Calculated properties

## AuBr<sub>3</sub>Rb<sub>4</sub> (No. 65)
r2SCAN meta-GGA results
r2SCAN gap without SOC: 3.74 eV